First-principles data

| formula | system | theory | remark | activation energy for molecular desorption from the Arrhenius equation at 250 °C [eV] | log10 of the rate coefficient for molecular desorption in s⁻¹ at 150 °C | log10 of the rate coefficient for molecular desorption in s⁻¹ at 250 °C | log10 of the rate coefficient for molecular desorption in s⁻¹ at 350 °C |
|---|---|---|---|---|---|---|---|
| a-HfO2 with an OH site density of 6.7 sites/nm² | bis(cyclopentadienyl)dimethylhafnium adsorbed on a full inhibitor layer of acetylacetone (enol) (bound by Hacac + OH* → C5H7O2* + H2O; 3.3 per nm²), slab cell with a surface area of 1.19 nm² | transition-state theory on optB88-vdW//r2SCAN+rVV10 | not checked against measurements; one patch of a glass that a learned potential made; with estimated vibrations | 0.73 | 9.0 | 10.7 | 11.8 |